Task: estimate the rev-vdW-DF2 result for Zn3SSeTe in Imm2.
Answer: orientationally averaged effective hole mass (harmonic average) 0.209 m₀

Task: estimate the B3LYP result for Rb2MgCl4 in I4/mmm.
Answer: theoretical direct band gap 6.765 eV

Q: What does HSE06 give for LiCl3 in R-3m?
A: The theoretical direct band gap is 3.585 eV.

Q: What does MS2 give for CaMg7Se8 in F-43m (remark: doubtful)?
A: The orientationally averaged effective hole mass (harmonic average) is 0.967 m₀.